Simulation summary

When Pd5ZnS (space group P4/mmm) is calculated with r²SCAN, the 4d-projected electron count per Pd site in the occupied bands is 9.3, the occupied Pd 4d band centre relative to EF is -2.87 eV, the 3d-projected electron count per Zn site in the occupied bands is 10, the occupied Zn 3d band centre relative to EF is -6.87 eV, the 3p-projected electron count per S site in the occupied bands is 4.3 and the occupied S 3p band centre relative to EF is -6.12 eV.
We ran r²SCAN on tetragonal Nb2VRh9 (space group P4/mmm) and found that its 4d-projected electron count per Nb site in the occupied bands is 4.0, its occupied Nb 4d band centre relative to EF is -3.31 eV, its 3d-projected electron count per V site in the occupied bands is 3.7, its occupied V 3d band centre relative to EF is -2.40 eV, its 4d-projected electron count per Rh site in the occupied bands is 8.2 and its occupied Rh 4d band centre relative to EF is -3.11 eV.
When BaSrPd2Ga2 (space group P-3m1) is calculated with r²SCAN, the 4p-projected electron count per Ga site in the occupied bands is 2.4 and the occupied Ga 4p band centre relative to EF is -2.10 eV.
We ran r²SCAN on Ag13Al2 (space group P-1) and found that its 4d-projected electron count per Ag site in the occupied bands is 9.8, its occupied Ag 4d band centre relative to EF is -4.99 eV, its 3p-projected electron count per Al site in the occupied bands is 2.7 and its occupied Al 3p band centre relative to EF is -3.46 eV.
We ran r²SCAN on monoclinic BaTeF6 (space group C2/m) and found that its 5p-projected electron count per Ba site in the occupied bands is 5.9, its VBM-referenced center of mass of the occupied Ba 5p partial DOS is -10.76 eV, its 5s-projected electron count per Te site in the occupied bands is 1.8, its VBM-referenced center of mass of the occupied Te 5s partial DOS is -7.72 eV, its 5p-projected electron count per Te site in the occupied bands is 1.3 and its VBM-referenced center of mass of the occupied Te 5p partial DOS is -5.96 eV.
When La2Ir3CuGa4 (space group P-4m2) is calculated with r²SCAN, the 5d-projected electron count per La site in the occupied bands is 2.0, the occupied La 5d band centre relative to EF is -2.92 eV, the 4f-projected electron count per La site in the occupied bands is 0.2, the occupied La 4f band centre relative to EF is -1.94 eV, the 5d-projected electron count per Ir site in the occupied bands is 8.1 and the occupied Ir 5d band centre relative to EF is -2.64 eV.
We ran r²SCAN on orthorhombic Pd2BiTe (space group Pbcm) and found that its 4d-projected electron count per Pd site in the occupied bands is 9.3, its occupied Pd 4d band centre relative to EF is -3.09 eV, its 6s-projected electron count per Bi site in the occupied bands is 1.8, its occupied Bi 6s band centre relative to EF is -11.01 eV, its 6p-projected electron count per Bi site in the occupied bands is 3.1 and its occupied Bi 6p band centre relative to EF is -3.27 eV.
We ran r²SCAN on orthorhombic BaNi4As2 (space group Cmmm) and found that its 5p-projected electron count per Ba site in the occupied bands is 6.0, its occupied Ba 5p band centre relative to EF is -14.11 eV, its 3d-projected electron count per Ni site in the occupied bands is 8.9, its occupied Ni 3d band centre relative to EF is -2.01 eV, its 4s-projected electron count per As site in the occupied bands is 1.7 and its occupied As 4s band centre relative to EF is -11.67 eV.